DFT results

r²SCAN run on CuCrZrS4 (space group #10) finished: band center ε_3p − E_VBM of occupied S states = -3.66 eV
r2SCAN + SOC run on Na2LiTlCl4 (space group #63) finished: valence-band spin splitting = 0.00 meV, valence-band linear Rashba/Dresselhaus spin-splitting coefficient = 0.00 eV Å, CB spin splitting = 0.00 meV, conduction-band spin-splitting coefficient α = 0.00 eV Å
r²SCAN run on Hf6FeCo5 (space group #71) finished: distance between the nearest hafnium and cobalt atoms = 2.73 Å, distance between the nearest hafnium and iron atoms = 2.73 Å
r²SCAN run on Mg2In5 (space group #139) finished: cell volume per atom = 25.3 Å³/atom